Computed values

- Ba₃O [No. 193]: r2SCAN+rVV10 bulk modulus 16 GPa
- Pb₁₅TiO₁₇ [No. 25]: r2SCAN+rVV10 bulk modulus 39 GPa
- Ti₂VMoC₄ [No. 166]: DFT (r2SCAN) bulk modulus 300 GPa
- BiSn₄PTe₄ [No. 87]: DFT (r2SCAN) bulk modulus 43 GPa
- C₂ON₂ [No. 60]: DFT (r2SCAN) bulk modulus 252 GPa
- LiPdH₂ [No. 123]: DFT-PBEsol bulk modulus 119 GPa
- Ti₂InO [No. 194]: r2SCAN+rVV10 bulk modulus 154 GPa
- MgCo₂MnO₆ [No. 146]: r2SCAN+U bulk modulus 204 GPa
- Li5Mg2Cu4Ge4 [F-43m]: r2SCAN+rVV10 bulk modulus 72 GPa
- Mg₆Zn₃Ga [No. 186]: DFT (r2SCAN) bulk modulus 53 GPa
- ruthenium tetraphosphide [No. 14]: DFT (r2SCAN) bulk modulus 156 GPa
- Sr2LaY2Se4I2 [P-3m1]: r2SCAN+rVV10 bulk modulus 36 GPa
- Sr₂AuSb [No. 225]: r2SCAN+rVV10 bulk modulus 43 GPa
- Sr₃Ir₂O₈ [No. 11]: DFT (r2SCAN) bulk modulus 88 GPa
- Pu2C3-type thorium sesquicarbide: DFT-PBEsol bulk modulus 159 GPa
- AlRhO3 [C2/m]: DFT (r2SCAN) bulk modulus 199 GPa
- Cs3InAs2 [Pbca]: r2SCAN+rVV10 bulk modulus 13 GPa
- Sr₂LaO₃ [No. 12]: r2SCAN+rVV10 bulk modulus 108 GPa
- Er2Mo2O7 [P1]: r2SCAN+U bulk modulus 161 GPa
- CaGe3Si4 [P-3m1]: DFT (r2SCAN) bulk modulus 75 GPa
- Zn₂In₃Sn [No. 115]: DFT (r2SCAN) bulk modulus 51 GPa
- Rb3Er2Cl9 [P-3m1]: r2SCAN+rVV10 bulk modulus 19 GPa
- Ta6W [Cmmm]: DFT (r2SCAN) bulk modulus 214 GPa
- Ni₄TaNb₃Sb₄O₂₄ [No. 3]: r2SCAN+U bulk modulus 203 GPa